Within DFT-r2SCAN, interstitial O next to interstitial O in beta-Si3N4 (P63/m) (charge 0, on the N site with 3 Si at 1.73 to 1.74 Å, atom: N with 1 N at 1.25 Å and 1 Si at 1.72 Å, part of the defect) is found to have a N Bader charge q (ground state) of -0.68 e.